Simulation summary

1. amorphous InGaZnO4 of low density (5.24 g/cm³), O atom (bonded to 1 In, 2 Ga and 1 Zn; 2.87 Å from the defect) at an O vacancy holding one H (charge -1; as H on metal; the missing O was bonded to 2 In and 1 Ga; nearest metals In at 1.6 Å, In at 2.0 Å, In at 2.9 Å, In at 3.5 Å and Ga at 3.5 Å): r2SCAN meta-GGA (remark: such values missed their lab check; a learned potential made the glass; metals trap two of the electrons, and in HSE06 such forms are almost never as stable as charge +1; the sign means little, as η is near 1) nuclear quadrupole coupling constant C_Q of ¹⁷O 2.76 MHz, ηQ 0.93
2. bare Ru(0001), reaction Ti(NMe2)4 → C8H23N4Ti* + H* (by C-H scission; Ti(NMe2)4 = tetrakis(dimethylamido)titanium) at a full inhibitor layer of (dimethylamino)trimethylsilane (bound by SiMe3(NMe2) → SiC5H14N* + ½ H2; 1.9 per nm²), less one molecule per cell,, 1.57 nm² cell: rev-vdW-DF2//r2SCAN+rVV10 (remark: not checked against measurements; the inhibitors move aside, over an unknown barrier) energy change of reaction from isolated reactants to adsorbed products -2.68 eV
3. H out-diffusion at Al-terminated RuAl(100), H_sub → H_ads without quantum tunneling, 1.4 atoms nm⁻², minimum-energy sites, subsurface site taken within the first 2.15 Å: r2SCAN+rVV10 + harmonic transition-state theory on rescaled rev-vdW-DF2 geometries and vibrations (remark: not checked against measurements; has an imaginary mode, so a lower structure may lie near) log₁₀[k(200 °C)/s⁻¹] 4.5, log₁₀[k(300 °C)/s⁻¹] 5.6, log₁₀[k(400 °C)/s⁻¹] 6.4
4. LiNbO3-type lithium tantalate, point defect B_Ta: DD-RSH-CAM (remark: this charge state isn't settled) r_min(B–O), charge state q = +4 1.37 angstrom, displacement of B from the lattice site in charge state +4 1.47 angstrom, r_min(B–O), charge state q = +3 1.37 angstrom, displacement of B from the lattice site in charge state +3 1.44 angstrom, r_min(B–O), charge state q = -2 1.38 angstrom, displacement of B from the lattice site in charge state -2 1.11 angstrom
5. HfO2:Ni (Pca2₁, 3.12% cation-site substitution, 1.56% of O sites vacant for charge balance), relaxed lattice parameters and positions (zero stress), one Hf31NiO63 SQS, no configurational averaging: DFT (PBEsol) (remark: not checked against measurements) direction-averaged optical permittivity 5.15
6. SiO2 (amorphous, dried, strained and exposed Si, free OH: 1.4/nm²), Cl atom (bonded to Si of the surface) of reacted ZrCl4 (split into Cl3Zr (on O) and Cl (on Si)), coverage 0.69 × 10¹⁴ cm⁻²: PBEsol ΔSCF on r2SCAN+rVV10 geometries (remark: its lab check passed, but had no case like this; one small patch, and a learned potential made the glass; the surface is metastable, as it has a lower form; other products may be lower) BE(Cl 2p3/2) relative to E_vac of the surface prior to adsorption (single-line experimental calibration) 205.96 eV
7. amorphous oxide with a metal composition of In:Ga:Zn = 3:1:2, O atom (bonded to 3 In and 1 Zn; 3.89 Å from the defect) at interstitial H (charge -1; as H on metal; nearest metals In at 1.7 Å, Zn at 2.4 Å, Zn at 2.4 Å, Zn at 2.5 Å and In at 2.8 Å): LAK on r2SCAN geometries (remark: such values missed their lab check; a learned potential made the glass; usually not the lowest form at this charge) nuclear quadrupole coupling constant C_Q of ¹⁷O 1.00 MHz
8. HfO2 (Pca21), N on O's site next to interstitial H, in its lowest form at each charge: HSE06 hybrid DFT (remark: not checked against measurements) formation energy relative to the unstrained crystal at -1.5% hydrostatic volume strain, charge +2, Fermi energy at the valence band edge 138 meV, formation energy relative to the unstrained crystal at +1.5% hydrostatic volume strain, charge +2, Fermi energy at the valence band edge -146 meV, change in defect formation energy at -2% biaxial strain in the (001) plane for charge state +2, with the Fermi level at the VBM 250 meV, change in defect formation energy at +2% biaxial strain in the (001) plane for charge state +2, with the Fermi level at the VBM -219 meV, ΔEf (q = +2, EF = E_VBM) at -1% strain under uniaxial stress along [100] 30 meV, ΔEf (q = +2, EF = E_VBM) at +1% strain under uniaxial stress along [100] -30 meV